DFT results

crystal; symmetry; system; functional; result
orthorhombic rubidium cadmium gold sulfide RbCdAuS₂; Pcca, #54; for T = 300 K; r2SCAN+rVV10; "κL along a in a single 100 nm grain 0.47 W m⁻¹ K⁻¹; b-axis lattice thermal conductivity of a single 100 nm grain 0.60 W m⁻¹ K⁻¹; κL along c in a single 100 nm grain 0.51 W m⁻¹ K⁻¹"
tetragonal silver indium sulfide AgIn₅S₈; P4̄2m, #111; for T = 300 K; r2SCAN+rVV10; "median group velocity vg of the heat carriers in the most thermally resistive direction 1.4 km s⁻¹; median heat-carrier lifetime in the least thermally conductive direction 52 ps"
monoclinic AlLiP₂S₆; C2/c, #15; for T = 300 K; r2SCAN+rVV10; "ω at 50% κph accumulation (100 nm grains) 61 cm-1; ω at 90% κph accumulation (100 nm grains) 139 cm-1"
orthorhombic copper vanadium oxide Cu₂VO₅; Pnnm, #58; -; DFT-r2SCAN; theoretical minimum direct energy gap 0.45 eV